Within SevenNet-l3i5 (machine-learned potential), LaMoN3 [Pmc21] is found to have a bulk modulus of 86 GPa.

tetragonal diiron boride (at p = 8 GPa) was studied in DFT (PBEsol) (remark: without LO-TO splitting), where its highest optical phonon frequency at Γ equals 611 1/cm.

Within SCAN, B₃Ir₂ [P6₃/mmc, no. 194] is found to have a ΔEf of -0.14 eV atom⁻¹.

rutile germanium dioxide was studied in RPA@r2SCAN, where its ΔEf equals -1.88 eV atom⁻¹. In the lab, it shows a formation enthalpy of -580.2 kJ/mol (crII, 298.15 K).